formula; symmetry; method; remark; effective mass of electrons [m_e]
Al2AsBi; P3m1; mBJ; doubtful: the gap is so narrow that the bands may be inverted; 0.10